1. loss of one H atom from adsorbed CHCH(O)CHC to the Ru(0001) surface, leaving CCHCH(C)O* and H*: optB88-vdW//rev-vdW-DF2 (remark: the same calculation in rev-vdW-DF2 missed its lab check) activation energy (Ea) relative to the adsorbed reactant state 0.41 eV
2. splitting of adsorbed MoCl into molybdenum and chlorine adatoms on the (110) face of molybdenum already covered with 23.2 boron atoms per square nanometer, 1.12 nm² cell: r2SCAN+rVV10//rev-vdW-DF2 (remark: the same calculation in rev-vdW-DF2 missed its lab check on clean surfaces' barriers) activation energy (Ea) relative to the adsorbed reactant state 2.02 eV, Ea of the reverse step, with the products adsorbed apart as the reference 0.51 eV, change in transition-state energy from the clean surface, with both energies relative to the gas -0.48 eV